formula, system, method, remark, XPS chemical shift of Ru 3d5/2 from the substrate component [eV], ΔBE_initial(Ru 3d5/2) vs. substrate peak [eV], final-state (screening) contribution to the Ru 3d5/2 binding energy shift from the substrate line [eV]
bare RuAl(110), "surface Ru atom (bonded to H, 6 Al and 4 Ru; 0.1 Å above the adsorbate-free surface's top heavy atom) beside reacted SiH(NMe2)3 (split into C6H18N3Si (on Ru) and H (on Ru)), coverage 1.00 per nm²", r²SCAN ΔSCF on r²SCAN+rVV10 geometries, "its lab check passed, but had no case like this; other products may be lower", -0.09, 0.03, -0.12